DFT results

When ordered Sn<sub>0.5</sub>Ge<sub>0.5</sub>O<sub>2</sub> [Cmmm] (uniaxial strain ε = +1.5% along [100]) is calculated with AM05, the strain energy is 2.349 meV atom⁻¹ and the uniaxial stress (tension positive) is 4.489 GPa. We ran PET-OMAD-S (machine-learned potential) on Pt<sub>2</sub>CuAl [P4/mmm] (uniaxial strain ε = -1.5% along [110]) and found that its strain energy is 2.590 meV atom⁻¹ and its uniaxial stress (tension positive) is -4.116 GPa. When PdPt<sub>3</sub>SiGe<sub>3</sub> [Pm] (under biaxial strain of -1.6% in the (010) plane) is calculated with SevenNet-l3i5 (machine-learned potential), the strain energy is 2.739 meV atom⁻¹ and the mean biaxial stress (tension positive) is -1.635 GPa. We ran PET-MAD-S 1.6 (machine-learned potential) on AuPb<sub>4</sub> [Ccce] (under +4.5% shear between [100] and [001]) and found that its strain energy is 2.833 meV atom⁻¹ and its shear stress σ<sub>s</sub> is 0.684 GPa. We ran MACE-MPA-0 (machine-learned potential) on ordered Ge<sub>0.5</sub>Si<sub>0.5</sub>C [P3m1] (under biaxial strain of +1.2% in the (11-20) plane) and found that its strain energy is 4.298 meV atom⁻¹ and its mean biaxial stress (tension positive) is 4.912 GPa. We ran PBE on ordered Ga<sub>0.4</sub>Al<sub>0.6</sub>P<sub>0.4</sub>As<sub>0.6</sub> [Cm] (under biaxial strain of +1.2% in the (001) plane) and found that its strain energy is 2.357 meV atom⁻¹ and its mean biaxial stress (tension positive) is 1.431 GPa. When AuAgAl [R3m] (under +2.4% shear between [0001] and [11-20]) is calculated with PET-OMat-S (machine-learned potential), the strain energy is 1.191 meV atom⁻¹ and the shear stress σ<sub>s</sub> is 0.906 GPa. We ran PBEsol on Sc<sub>4</sub>In<sub>3</sub>YN<sub>8</sub> [Pm] (+1.6% biaxial strain in (001), no Poisson relaxation) and found that its strain energy is 8.594 meV atom⁻¹ and its mean biaxial stress (tension positive) is 7.148 GPa. When zinc-blende GaSb [F-43m] (uniaxial strain ε = -2.4% along [001]) is calculated with PBE+D3, the strain energy is 2.725 meV atom⁻¹ and the uniaxial stress (tension positive) is -1.237 GPa. We ran r2SCAN on hexagonal diamond Si [P6<sub>3</sub>/mmc] (+3.6% biaxial strain in (0001), no Poisson relaxation) and found that its strain energy is 37.87 meV atom⁻¹ and its mean biaxial stress (tension positive) is 7.732 GPa. We ran GFN1-xTB (tight binding) on CuAu-ordered GaP<sub>0.5</sub>As<sub>0.5</sub> (under biaxial strain of +0.5% in the (001) plane) and found that its strain energy is 0.338 meV atom⁻¹ and its mean biaxial stress (tension positive) is 0.465 GPa. When ordered Ge<sub>0.5</sub>Si<sub>0.5</sub>O<sub>2</sub> [Cmmm] (uniaxial strain ε = -2% along [001]) is calculated with PBEsol, the strain energy is 5.824 meV atom⁻¹ and the uniaxial stress (tension positive) is -10.70 GPa. We ran rev-vdW-DF2 on GaBS<sub>2</sub> [P-6m2] (+2.4% biaxial strain in (0001), no Poisson relaxation) and found that its strain energy is 12.20 meV atom⁻¹ and its mean biaxial stress (tension positive) is 4.592 GPa. When LaScB2O6 [R-3] (-1.5% uniaxial strain along [11-20]) is calculated with PBEsol, the strain energy is 1.267 meV atom⁻¹ and the uniaxial stress (tension positive) is -2.143 GPa. When ilmenite NaSbO<sub>3</sub> (under biaxial strain of -1% in the (0001) plane) is calculated with PET-OMat-S (machine-learned potential), the strain energy is 2.280 meV atom⁻¹ and the mean biaxial stress (tension positive) is -2.730 GPa. We ran PET-OMAD-S (machine-learned potential) on LuCuSn [P6<sub>3</sub>mc] (under biaxial strain of -1.6% in the (10-10) plane) and found that its strain energy is 4.777 meV atom⁻¹ and its mean biaxial stress (tension positive) is -2.384 GPa.